1. InAl₅N₆ (P3m1), sheared by +1.8% between the [0001] and [112̄0] axes: HSE06@PBE theoretical energy gap 2.6 eV
2. HfWTi₂O₈ (Cm), ε_[010] = +3%, uniaxial: DFT-PBEsol volume per atom 13 Å^3/atom